DFT results

amorphous phase of InGaZnO4 (3 K/ps quench), O atom (neighbours Ga at 1.85 Å (which has 4 O), In at 2.02 Å (5 O), In at 2.13 Å (5 O)), defect-free, quenched sample 8 / r2SCAN (remark: not checked against measurements; a learned potential made the glass) / O 1s binding energy shift in the initial-state approximation, relative to the O mean in the pristine film: 0.30 eV